Computed values

Crystal	Space group	Case	Theory	Remark	Ionization energy [eV]
Bi3SbTe6	Pm	sheet, 2 layers	r2SCAN+D3(BJ)	doubtful	5.20
hexagonal lithium zinc antimonide (10-10) surface	P63mc	film 15.5 angstroms in thickness	SCAN	-	4.35
ordered GaTe0.5Se0.5	-	nanosheet	LDA	doubtful	5.41
Pb4CdSTe4	R3m	(11-20) surface, 8.8 Å film	GGA-PBEsol	-	4.80
KBiS2 (potassium bismuth sulfide)	-	thin (11-20)-oriented layer, ~10 Å thick, outermost K replaced by Rb	GGA-PBEsol	-	4.16
ordered Ge0.5Si0.5O2 (0 0 1) surface	P2/c	film 4.7 angstroms in thickness	RPBE	-	7.73
ferroelectric LiNbO3	R3c	(11-20) surface, 7.7 Å film	GGA-PBE	-	7.26
InP (indium phosphide)	-	thin (110)-oriented layer, ca. 8 Å thick	RPBE+D3	-	5.16